First-principles data

Crystal; Space group; Functional; Remark; B0 [GPa]
Cd2Mg3ZnS6; P1; r²SCAN; -; 62
InGa5NP4As; R3, #146; MACE-MPA-0+D3(BJ) (machine-learned potential); -; 77
Cd4Zn2Se2TeS3; P1, #1; Stillinger-Weber (force field); -; 62
HfPdSi; Pnma; r²SCAN; -; 183
SrB2C2; I4/mcm, #140; GGA-PBEsol; -; 134
Hf2CuAl; Amm2, #38; GGA-PBEsol; -; 126
MgIr3; Imm2; GGA-PBEsol; -; 273
CaBi2S2O2; Cm; SevenNet-0 (machine-learned potential); -; 14
PdIn2; Fm-3m; PET-OMAD-S (machine-learned potential); -; 82
TaRuIrAl; Pmmm, #47; PET-OMat-S (machine-learned potential); -; 234
CrCo2; Immm; GGA-PBEsol; -; 273
K5CuSbAs; R3m; PET-MAD-S 1.6 (machine-learned potential); -; 19
Cd2AsAt; I-42d, #122; PET-MAD-S 1.6+D3(BJ) (machine-learned potential); -; 33
Ta3Mo2; R-3m; EAM (force field); -; 214
WTa2Pt; P4/mmm; EAM (force field); doubtful: it relaxed to a cell whose proportions differ from the given one's by over 8%; 207
MgZnGe; F-43m; GGA-PBEsol; -; 62